{"formula": "InGaZnO4 with an amorphous structure", "case": "In atom (bonded to 6 O; to 5 O without the defect; 3.95 Å from the defect) at an O vacancy holding two H (charge 0; as two H on metals; the missing O was bonded to 1 Ga and 2 Zn; nearest metals Zn at 1.5 Å, Zn at 2.7 Å, Zn at 2.8 Å, Zn at 3.5 Å and Ga at 3.5 Å)", "xc": "LAK on r2SCAN geometries", "remark": "such values missed their lab check, which had only other elements; a learned potential made the glass; the structure isn't a minimum in HSE06; includes a lasting rearrangement of the glass", "QCC C_Q for In-115 [MHz]": -151}